Computed values

formula & symmetry & system & functional & calculated minimum vertical band gap [eV] \\
\hline
trigonal Ag$_2$NaKTe$_2$ & No. 164 & - & HSE06 & 1.309 \\
NaHg2GaTe4 & I-42m & on the lattice of AgHg2GaTe4 & HSE06 & 1.096 \\